formula & symmetry & functional & calculated band gap [eV] \\
\hline
Sr23CaZr4O32 & Cmmm & r²SCAN0 & 6.36 \\
Sr3Ga2O6 & R3c & HSEsol & 4.69 \\
SrGeSe2 & P21/c & an optimally tuned hybrid with spin-orbit coupling & 2.40 \\
Li2ZnGeO4 & Pc & HSE06 & 5.08 \\
LaMoO4 & C2/c & HSE06 & 1.41 \\
Ca3TaN3 & Cmcm & r2SCAN & 0.97 \\
MgZrF6 & Fm-3m & HSE06 & 9.15 \\
GaAlSb2 & R3m & DD-RSH-CAM with spin-orbit coupling & 0.88 \\